Mn3Co4Ga [I4/mmm], j: 0.2, double counting: fixed, bands: r2scan, kelvin: 600 by r²SCAN+DMFT at 600 K with J = 0.2 eV and a fixed double counting, paramagnetic, with an assumed rate for phonons (remark: with mostly assumed scattering) -> paramagnetic-state electrical resistivity at 600 K from dynamical mean-field theory 55 uOhm cm
D03 triiron aluminide, u: 2.5, j: 0.1, double counting: fixed, bands: r2scan, kelvin: 600 by r²SCAN+DMFT at 600 K with U = 2.5 eV, J = 0.1 eV and a fixed double counting, paramagnetic, with an assumed rate for phonons (remark: with mostly assumed scattering) -> paramagnetic-state electrical resistivity at 600 K from dynamical mean-field theory 146 uOhm cm, DMFT thermopower in the paramagnetic state at 600 K 10.9 μV/K
Fe2Be [I4/mcm], u: 0.5, j: 0.1, double counting: fixed, bands: r2scan, kelvin: 600 by r²SCAN+DMFT at 600 K with U = 0.5 eV, J = 0.1 eV and a fixed double counting, paramagnetic, with an assumed rate for phonons (remark: with mostly assumed scattering) -> paramagnetic-state electrical resistivity at 600 K from dynamical mean-field theory 45 uOhm cm, DMFT thermopower in the paramagnetic state at 600 K 24.5 μV/K
Fe9Co7 [Pm-3m], j: 0.6, double counting: fixed, bands: r2scan, kelvin: 600 by r²SCAN+DMFT at 600 K with J = 0.6 eV and a fixed double counting, paramagnetic, with an assumed rate for phonons -> paramagnetic-state electrical resistivity at 600 K from dynamical mean-field theory 47 uOhm cm, DMFT thermopower in the paramagnetic state at 600 K -2.8 μV/K
SmMn6Sn4Ge2 [P6/mmm], j: 0.85, double counting: fixed, bands: r2scan, kelvin: 600 by r²SCAN+DMFT at 600 K with J = 0.85 eV and a fixed double counting, paramagnetic, with an assumed rate for phonons -> paramagnetic-state electrical resistivity at 600 K from dynamical mean-field theory 217 uOhm cm, DMFT thermopower in the paramagnetic state at 600 K -1 μV/K
Nd2Fe15Co2 [R-3m], j: 1.1, double counting: fixed, bands: r2scan, kelvin: 600 by r²SCAN+DMFT at 600 K with J = 1.1 eV and a fixed double counting, paramagnetic, with an assumed rate for phonons -> paramagnetic-state electrical resistivity at 600 K from dynamical mean-field theory 122 uOhm cm, DMFT thermopower in the paramagnetic state at 600 K -5 μV/K
Bi6Zn2Ru8O27 [C2], double counting: fixed, bands: r2scan, kelvin: 600 by r²SCAN+DMFT at 600 K with a fixed double counting, paramagnetic, with an assumed rate for phonons -> paramagnetic-state electrical resistivity at 600 K from dynamical mean-field theory 274 uOhm cm
Fe8Al2Si [C2/m], j: 0.95, double counting: fixed, bands: r2scan, kelvin: 600 by r²SCAN+DMFT at 600 K with J = 0.95 eV and a fixed double counting, paramagnetic, with an assumed rate for phonons -> paramagnetic-state electrical resistivity at 600 K from dynamical mean-field theory 162 uOhm cm, DMFT thermopower in the paramagnetic state at 600 K -7 μV/K
Fe8Ga [I4/mmm] by r²SCAN+DMFT at 600 K with a fixed double counting, paramagnetic, with an assumed rate for phonons -> paramagnetic-state electrical resistivity at 600 K from dynamical mean-field theory 104 uOhm cm, DMFT thermopower in the paramagnetic state at 600 K -7 μV/K